First-principles data

compound, symmetry, case, functional, distance between the W-W neighbours that the load stretches most (at 12.5% tensile strain) [Å], distance between the W-W neighbours that the load stretches most (at 15% tensile strain) [Å], distance between the W-W neighbours that the load stretches most (at 17.5% tensile strain) [Å], distance between the W-W neighbours that the load stretches most (at 18.1% tensile strain) [Å], distance between the W-W neighbours that the load stretches most (at 18.8% tensile strain) [Å], distance between the W-W neighbours that the load stretches most (at 19.4% tensile strain) [Å]
W, Im-3m, "ordered alloy with indium at a site fraction x = 1/16 on the tungsten sublattice, uncharged W15In ordered cell, symmetry Pm-3m, pulled along [100] under uniaxial stress", r²SCAN, 3.713, 3.811, 3.907, 3.928, 3.946, 3.957